Calculated properties

[GGA-PBEsol] MnFeW₂Si₄ [Pmc2₁], 2/2 superlattice: formation energy per atom = -0.1 eV per atom
[PET-MAD-S 1.6+D3(BJ) (machine-learned potential)] ordered Mg₀.₅Cd₀.₅Te [P4̄m2]: mean atomic volume = 34 Å³/atom
[GGA-PBE] In₂Al₂P₂BiSb [Pm], 3/3 superlattice: formation energy per atom = -0.1 eV per atom
[PET-MAD-S 1.6 (machine-learned potential)] TaNbCN [P3m1], 1 + 1 superlattice: mean atomic volume = 11 Å³/atom